Relaxed structures from a DFT study of interstitial Ge at the perfect screw dislocation in Si (Fd-3m)

They can include metastable forms and reference structures, such as a clean host or a free molecule. Learned potentials proposed many of the starting structures, and made any amorphous part.

The defect in the dipole's cell (GeSi576), relaxed in r2SCAN:
577
Lattice="20.3435 -18.8596 1.9249 19.8426 18.8596 -1.9245 0 0 15.3992" pbc="T T T"
Si 28.89 9.818 -0.957
Si 13.283 8.966 -0.694
Si 26.656 9.077 -0.73
Si 13.279 6.61 -0.627
Si 15.502 9.773 -0.556
Si 24.412 13.012 -0.577
Si 17.763 5.876 -0.46
Si 24.438 5.928 -0.526
Si 19.973 9.04 -0.494
Si 22.194 9.846 -0.535
Si 15.501 12.131 -0.526
Si 22.19 12.204 -0.486
Si 19.981 6.684 -0.448
Si 17.72 12.934 -0.449
Si 17.791 3.522 -0.318
Si 17.697 15.289 -0.321
Si 19.909 16.105 -0.297
Si 13.571 -0.454 0.048
Si 15.735 0.362 -0.027
Si 22.303 0.417 -0.041
Si 39.048 0.383 0.01
Si 19.848 18.457 -0.049
Si 5.598 0.442 0.079
Si 24.649 -3.503 0.395
Si 13.505 -2.812 0.359
Si 5.487 2.786 0.355
Si 34.547 3.476 0.377
Si 26.881 -2.704 0.54
Ge 32.289 2.629 0.504
Si 11.32 -3.702 0.642
Si 7.719 3.509 0.605
Si 11.307 -6.02 0.716
Si 7.711 5.883 0.701
Si 29.136 -6.675 0.847
Si 30.016 6.666 0.84
Si 30.021 9.027 0.917
Si 9.055 -6.683 1.042
Si 9.926 6.651 1.048
Si 9.925 9.015 0.968
Si 31.356 -5.915 1.166
Si 31.322 -3.547 1.244
Si 27.758 3.646 1.233
Si 27.77 5.978 1.169
Si 12.159 9.762 1.186
Si 25.543 9.857 1.238
Si 12.205 2.677 1.348
Si 14.41 5.841 1.342
Si 25.544 12.219 1.299
Si 6.765 -2.663 1.375
Si 16.632 6.645 1.438
Si 23.322 6.709 1.409
Si 16.626 9.002 1.385
Si 23.317 9.066 1.373
Si 18.846 9.806 1.429
Si 14.377 12.914 1.385
Si 4.546 -3.485 1.496
Si 33.552 -2.817 1.529
Si 25.569 2.79 1.539
Si 14.426 3.484 1.491
Si 21.103 5.905 1.484
Si 18.839 12.162 1.469
Si 21.057 12.969 1.461
Si 10.287 -0.55 1.601
Si 18.916 2.735 1.64
Si 21.127 3.548 1.619
Si 21.03 15.322 1.598
Si 29.209 -0.679 1.663
Si 33.39 -0.474 1.795
Si 23.386 -0.376 1.931
Si 35.641 0.349 1.903
Si 2.196 0.418 1.902
Si 12.406 0.353 1.882
Si 18.987 0.384 1.909
Si 25.572 0.44 1.894
Si 16.781 -0.433 1.956
Si 6.68 -0.339 2.024
Si 19.156 -16.124 2.176
Si 21.367 -15.307 2.198
Si 21.286 -3.536 2.213
Si 16.833 -2.786 2.186
Si 21.347 -12.952 2.329
Si 19.091 -6.699 2.337
Si 21.311 -5.892 2.35
Si 14.62 -3.59 2.289
Si 23.5 -2.724 2.26
Si 35.649 2.695 2.259
Si 4.362 3.576 2.281
Si 16.882 -12.219 2.368
Si 23.566 -12.149 2.405
Si 16.877 -9.86 2.42
Si 23.566 -9.792 2.439
Si 19.099 -9.056 2.379
Si 14.632 -5.945 2.418
Si 14.657 -13.023 2.456
Si 25.791 -6.629 2.518
Si 10.155 -2.773 2.51
Si 12.413 -9.092 2.619
Si 25.786 -8.984 2.577
Si 12.416 -6.743 2.628
Si 28.033 -3.492 2.567
Si 31.136 3.483 2.591
Si 28.027 -5.866 2.721
Si 8.815 2.867 2.652
Si 31.142 5.848 2.699
Si 8.713 0.562 2.929
Si 28.892 9.828 2.897
Si 7.935 -5.865 3.033
Si 11.06 5.847 3.04
Si 32.505 -6.745 3.095
Si 30.199 -2.601 3.113
Si 28.887 2.91 3.128
Si 26.659 6.717 3.149
Si 26.66 9.075 3.137
Si 7.947 -3.497 3.152
Si 11.063 3.482 3.18
Si 13.285 6.63 3.225
Si 13.28 8.99 3.154
Si 24.438 5.931 3.331
Si 15.504 9.779 3.292
Si 22.191 9.84 3.312
Si 15.499 12.136 3.319
Si 24.408 13.002 3.261
Si 34.708 -3.59 3.439
Si 17.756 5.868 3.386
Si 19.975 6.678 3.398
Si 19.97 9.034 3.353
Si 22.187 12.197 3.36
Si 17.718 12.94 3.399
Si 36.921 -2.785 3.543
Si 3.396 -2.717 3.477
Si 28.663 0.64 3.462
Si 15.565 2.696 3.473
Si 17.78 3.512 3.526
Si 24.453 3.575 3.464
Si 17.699 15.296 3.528
Si 22.242 2.767 3.567
Si 19.909 16.108 3.555
Si 3.246 -0.376 3.813
Si 36.854 -0.431 3.768
Si 15.606 0.355 3.83
Si 22.296 0.416 3.833
Si 39.069 0.384 3.823
Si 19.837 18.459 3.813
Si 13.381 -0.46 3.93
Si 20.105 -0.404 3.858
Si 26.626 -0.368 3.901
Si 5.41 0.437 3.893
Si 32.447 0.363 3.882
Si 22.496 -16.093 4.096
Si 18.027 -15.352 4.134
Si 17.952 -3.571 4.126
Si 20.163 -2.756 4.106
Si 13.491 -2.804 4.207
Si 5.476 2.796 4.205
Si 34.519 3.489 4.245
Si 18.002 -12.994 4.272
Si 24.689 -12.93 4.332
Si 20.223 -12.184 4.263
Si 20.218 -9.827 4.306
Si 22.441 -9.023 4.349
Si 15.754 -6.728 4.33
Si 22.434 -6.665 4.301
Si 17.973 -5.926 4.256
Si 24.633 -3.501 4.253
Si 13.534 -12.247 4.432
Si 15.756 -9.086 4.361
Si 24.655 -5.861 4.4
Si 26.857 -2.701 4.382
Si 32.299 2.684 4.405
Si 26.913 -12.148 4.504
Si 13.536 -9.892 4.498
Si 26.915 -9.793 4.518
Si 11.259 -3.526 4.456
Si 30.364 -0.492 4.482
Si 7.66 3.685 4.491
Si 11.266 -5.901 4.552
Si 7.672 6.004 4.566
Si 29.158 -6.686 4.695
Si 30.01 6.657 4.694
Si 29.147 -9.044 4.766
Si 9.934 9.021 4.819
Si 30.017 9.02 4.765
Si 9.05 -6.668 4.899
Si 9.925 6.664 4.893
Si 31.398 -5.976 4.988
Si 31.415 -3.636 5.014
Si 12.163 9.776 5.048
Si 27.78 5.926 5.052
Si 25.529 9.875 5.084
Si 25.53 12.228 5.15
Si 6.773 -2.695 5.195
Si 12.215 2.647 5.225
Si 27.78 3.567 5.151
Si 14.409 5.829 5.189
Si 16.627 8.998 5.232
Si 23.311 9.069 5.223
Si 14.386 12.914 5.239
Si 4.551 -3.501 5.333
Si 14.434 3.467 5.344
Si 21.095 5.908 5.333
Si 16.631 6.64 5.287
Si 23.312 6.712 5.259
Si 18.848 9.806 5.277
Si 18.843 12.164 5.315
Si 21.063 12.973 5.308
Si 33.605 -2.801 5.373
Si 8.693 0.532 5.449
Si 25.561 2.788 5.403
Si 21.041 15.33 5.444
Si 18.905 2.736 5.486
Si 21.116 3.552 5.468
Si 6.574 -0.371 5.728
Si 33.665 -0.444 5.687
Si 18.971 0.384 5.733
Si 16.781 -0.435 5.758
Si 23.377 -0.378 5.812
Si 2.2 0.417 5.794
Si 25.562 0.444 5.784
Si 35.832 0.365 5.763
Si 12.302 0.323 5.875
Si 19.166 -16.126 6.019
Si 21.377 -15.315 6.042
Si 16.825 -2.786 6.026
Si 14.615 -3.595 6.133
Si 21.282 -3.537 6.068
Si 23.494 -2.723 6.122
Si 35.68 2.705 6.099
Si 4.36 3.573 6.135
Si 21.353 -12.959 6.176
Si 16.882 -12.213 6.221
Si 19.097 -9.053 6.231
Si 19.089 -6.698 6.192
Si 21.308 -5.892 6.203
Si 14.66 -13.015 6.321
Si 23.572 -12.157 6.254
Si 16.876 -9.856 6.273
Si 23.565 -9.801 6.287
Si 14.631 -5.949 6.258
Si 12.406 -9.089 6.441
Si 25.793 -9.021 6.421
Si 12.408 -6.732 6.429
Si 25.788 -6.66 6.36
Si 28.018 -3.52 6.415
Si 8.824 2.754 6.358
Si 31.121 3.477 6.437
Si 28.016 -5.883 6.55
Si 10.164 -2.882 6.502
Si 31.133 5.848 6.554
Si 28.887 9.823 6.743
Si 10.268 -0.577 6.779
Si 7.917 -5.861 6.89
Si 30.281 -2.939 6.927
Si 30.424 -0.626 6.885
Si 11.044 5.843 6.883
Si 32.508 -6.729 6.967
Si 7.916 -3.496 7.029
Si 11.032 3.476 7.003
Si 26.638 6.753 6.973
Si 13.285 8.966 6.997
Si 26.649 9.096 6.973
Si 28.909 2.755 7.059
Si 13.28 6.61 7.067
Si 15.505 9.77 7.141
Si 24.409 13.016 7.12
Si 17.761 5.877 7.238
Si 24.428 5.938 7.179
Si 19.979 6.686 7.25
Si 19.971 9.042 7.205
Si 22.192 9.848 7.163
Si 15.505 12.127 7.168
Si 22.187 12.207 7.213
Si 17.723 12.932 7.249
Si 34.727 -3.591 7.288
Si 3.415 -2.717 7.319
Si 15.58 2.704 7.332
Si 24.438 3.583 7.314
Si 36.935 -2.785 7.402
Si 22.227 2.77 7.415
Si 17.789 3.522 7.381
Si 17.709 15.287 7.38
Si 19.918 16.104 7.404
Si 32.461 0.324 7.613
Si 19.861 18.456 7.647
Si 13.571 -0.453 7.747
Si 3.373 -0.374 7.671
Si 20.049 -0.405 7.708
Si 26.649 -0.384 7.748
Si 36.905 -0.435 7.66
Si 15.736 0.363 7.672
Si 22.24 0.418 7.68
Si 39.085 0.389 7.694
Si 5.597 0.442 7.775
Si 22.492 -16.091 7.954
Si 18.045 -15.337 7.978
Si 17.939 -3.567 7.975
Si 20.149 -2.756 7.956
Si 28.761 0.544 8.012
Si 18.015 -12.984 8.119
Si 20.233 -12.179 8.109
Si 22.436 -6.666 8.149
Si 17.963 -5.923 8.106
Si 24.638 -3.511 8.099
Si 13.505 -2.811 8.058
Si 5.488 2.785 8.053
Si 34.533 3.475 8.083
Si 24.691 -12.931 8.191
Si 20.223 -9.824 8.153
Si 15.75 -9.083 8.212
Si 22.444 -9.022 8.197
Si 15.744 -6.726 8.182
Si 24.659 -5.869 8.242
Si 26.861 -2.71 8.24
Si 32.315 2.653 8.212
Si 13.523 -12.231 8.285
Si 13.522 -9.866 8.346
Si 11.32 -3.7 8.341
Si 7.72 3.506 8.304
Si 26.906 -12.133 8.402
Si 26.91 -9.784 8.395
Si 11.307 -6.019 8.415
Si 7.711 5.88 8.401
Si 29.151 -6.685 8.54
Si 30.013 6.676 8.541
Si 29.147 -9.046 8.616
Si 30.02 9.035 8.617
Si 9.054 -6.679 8.741
Si 9.926 6.647 8.748
Si 9.927 9.009 8.67
Si 31.384 -5.96 8.867
Si 31.395 -3.61 8.932
Si 27.753 3.687 8.933
Si 27.761 6.01 8.867
Si 12.167 9.74 8.889
Si 25.536 9.873 8.938
Si 12.205 2.677 9.049
Si 14.409 5.844 9.041
Si 25.54 12.231 8.999
Si 6.763 -2.663 9.074
Si 16.631 6.645 9.138
Si 23.314 6.718 9.111
Si 16.625 9.002 9.086
Si 23.313 9.074 9.074
Si 18.845 9.807 9.13
Si 14.387 12.899 9.086
Si 4.543 -3.482 9.195
Si 33.605 -2.816 9.215
Si 25.567 2.796 9.236
Si 14.425 3.486 9.191
Si 21.096 5.91 9.186
Si 18.837 12.162 9.172
Si 21.055 12.969 9.163
Si 10.287 -0.548 9.3
Si 18.909 2.737 9.343
Si 21.118 3.555 9.323
Si 21.028 15.323 9.303
Si 33.579 -0.464 9.502
Si 23.335 -0.381 9.638
Si 2.204 0.417 9.601
Si 12.407 0.354 9.582
Si 18.97 0.388 9.623
Si 25.502 0.438 9.582
Si 35.773 0.36 9.598
Si 16.77 -0.432 9.664
Si 6.675 -0.338 9.723
Si 19.167 -16.12 9.871
Si 21.375 -15.304 9.895
Si 21.278 -3.54 9.912
Si 16.83 -2.785 9.888
Si 21.351 -12.949 10.028
Si 19.089 -6.7 10.037
Si 21.307 -5.895 10.049
Si 14.619 -3.589 9.989
Si 23.489 -2.725 9.96
Si 35.674 2.704 9.952
Si 4.364 3.575 9.98
Si 16.885 -12.218 10.068
Si 23.569 -12.148 10.104
Si 16.877 -9.86 10.12
Si 23.567 -9.791 10.138
Si 19.098 -9.056 10.078
Si 14.632 -5.944 10.118
Si 14.662 -13.022 10.159
Si 25.792 -6.632 10.213
Si 10.155 -2.771 10.209
Si 31.161 3.497 10.242
Si 12.413 -9.088 10.318
Si 25.787 -8.987 10.275
Si 12.417 -6.74 10.327
Si 28.043 -3.504 10.273
Si 28.029 -5.871 10.4
Si 8.813 2.866 10.353
Si 31.154 5.86 10.389
Si 28.8 0.574 10.494
Si 8.71 0.561 10.629
Si 28.89 9.839 10.594
Si 7.933 -5.859 10.732
Si 11.059 5.846 10.742
Si 32.521 -6.775 10.802
Si 30.283 -2.835 10.833
Si 28.916 2.881 10.771
Si 26.649 6.745 10.838
Si 26.656 9.095 10.834
Si 7.947 -3.492 10.851
Si 11.061 3.48 10.882
Si 13.285 6.626 10.929
Si 13.281 8.984 10.864
Si 24.435 5.94 11.028
Si 15.505 9.776 10.997
Si 22.189 9.842 11.015
Si 15.498 12.132 11.028
Si 24.407 13.004 10.966
Si 34.721 -3.607 11.136
Si 17.754 5.87 11.089
Si 19.973 6.68 11.101
Si 19.968 9.036 11.055
Si 22.185 12.199 11.062
Si 17.716 12.939 11.106
Si 36.931 -2.791 11.245
Si 3.394 -2.717 11.18
Si 15.563 2.698 11.175
Si 17.778 3.514 11.23
Si 24.451 3.583 11.155
Si 17.689 15.295 11.24
Si 22.242 2.772 11.265
Si 19.902 16.107 11.263
Si 26.785 -0.335 11.447
Si 3.241 -0.378 11.519
Si 36.906 -0.437 11.483
Si 15.601 0.357 11.537
Si 22.292 0.423 11.546
Si 32.571 0.366 11.493
Si 39.103 0.384 11.533
Si 19.833 18.456 11.535
Si 30.474 -0.603 11.605
Si 13.378 -0.459 11.633
Si 20.102 -0.401 11.568
Si 5.407 0.436 11.597
Si 22.499 -16.093 11.795
Si 18.044 -15.341 11.83
Si 17.953 -3.569 11.827
Si 20.164 -2.754 11.808
Si 24.644 -3.487 11.941
Si 13.491 -2.803 11.908
Si 5.473 2.794 11.906
Si 34.537 3.492 11.937
Si 18.014 -12.985 11.971
Si 24.689 -12.932 12.032
Si 20.233 -12.177 11.963
Si 20.224 -9.82 12.005
Si 22.446 -9.016 12.048
Si 15.757 -6.724 12.03
Si 22.441 -6.657 11.998
Si 17.976 -5.923 11.956
Si 13.543 -12.236 12.129
Si 15.76 -9.08 12.061
Si 24.665 -5.85 12.094
Si 26.866 -2.668 12.058
Si 32.319 2.683 12.056
Si 26.911 -12.152 12.204
Si 13.541 -9.883 12.196
Si 26.911 -9.798 12.217
Si 11.259 -3.524 12.156
Si 7.658 3.684 12.192
Si 11.266 -5.897 12.251
Si 7.67 6.002 12.267
Si 29.146 -6.69 12.392
Si 30.018 6.674 12.376
Si 29.14 -9.048 12.463
Si 9.928 9.023 12.521
Si 30.02 9.032 12.457
Si 9.05 -6.66 12.597
Si 9.922 6.665 12.593
Si 31.402 -6.034 12.701
Si 27.79 5.939 12.711
Si 31.408 -3.716 12.756
Si 27.788 3.585 12.77
Si 12.159 9.769 12.759
Si 25.53 9.874 12.788
Si 6.773 -2.694 12.897
Si 12.214 2.647 12.927
Si 14.409 5.829 12.894
Si 16.626 8.999 12.936
Si 23.312 9.068 12.924
Si 25.531 12.228 12.853
Si 14.376 12.912 12.946
Si 4.551 -3.499 13.037
Si 14.433 3.467 13.047
Si 21.096 5.908 13.034
Si 16.63 6.64 12.991
Si 23.314 6.711 12.96
Si 18.847 9.806 12.98
Si 18.842 12.163 13.019
Si 21.062 12.973 13.011
Si 33.594 -2.825 13.055
Si 8.691 0.531 13.15
Si 25.581 2.8 13.08
Si 21.039 15.329 13.147
Si 18.908 2.737 13.187
Si 21.119 3.553 13.168
Si 33.678 -0.467 13.357
Si 6.572 -0.371 13.43
Si 18.975 0.386 13.441
Si 25.693 0.456 13.38
Si 16.784 -0.434 13.462
Si 23.467 -0.366 13.477
Si 2.197 0.414 13.506
Si 35.839 0.357 13.455
Si 12.299 0.323 13.578
Si 19.173 -16.125 13.718
Si 21.382 -15.313 13.742
Si 16.828 -2.784 13.727
Si 14.617 -3.592 13.834
Si 21.296 -3.527 13.764
Si 23.513 -2.712 13.814
Si 35.684 2.699 13.794
Si 4.358 3.573 13.837
Si 21.356 -12.957 13.877
Si 16.89 -12.208 13.919
Si 19.103 -9.047 13.931
Si 19.098 -6.691 13.891
Si 21.318 -5.884 13.901
Si 14.669 -13.01 14.015
Si 23.574 -12.155 13.955
Si 16.882 -9.851 13.972
Si 23.566 -9.799 13.987
Si 14.634 -5.946 13.958
Si 30.402 -0.621 14.004
Si 12.41 -9.082 14.139
Si 25.793 -9.018 14.119
Si 12.41 -6.726 14.128
Si 25.786 -6.657 14.057
Si 28.005 -3.51 14.094
Si 8.822 2.754 14.059
Si 31.14 3.518 14.077
Si 28.01 -5.875 14.247
Si 10.165 -2.883 14.203
Si 31.144 5.875 14.236
Si 10.266 -0.577 14.481
Si 7.918 -5.861 14.592
Si 30.239 -2.872 14.583
Si 11.042 5.844 14.584
Si 32.501 -6.738 14.69
Si 7.917 -3.496 14.73
Si 28.919 2.87 14.679
Si 11.03 3.477 14.703
Si 26.653 6.727 14.665
Si 34.69 -3.593 14.997
Si 3.414 -2.717 15.022
Si 15.582 2.703 15.033
Si 24.454 3.572 15.005
Si 36.904 -2.786 15.109
Si 22.241 2.768 15.108
Si 32.341 0.268 15.186
Si 28.863 0.59 15.159
Si 3.374 -0.375 15.378
Si 20.093 -0.402 15.397
Si 26.714 -0.377 15.43
Si 36.852 -0.436 15.385
Si 22.49 -16.092 15.658
Si 18.048 -15.339 15.675
Si 17.948 -3.562 15.673
Si 20.162 -2.752 15.653
Si 18.015 -12.984 15.819
Si 20.233 -12.178 15.809
Si 22.442 -6.662 15.85
Si 17.97 -5.918 15.805
Si 24.689 -12.932 15.892
Si 20.225 -9.823 15.854
Si 15.756 -9.077 15.911
Si 22.446 -9.019 15.897
Si 15.75 -6.721 15.881
Si 24.665 -5.863 15.944
Si 13.534 -12.218 15.978
Si 13.528 -9.857 16.043
Si 26.904 -12.132 16.103
Si 26.907 -9.782 16.095
Si 29.141 -9.037 16.316
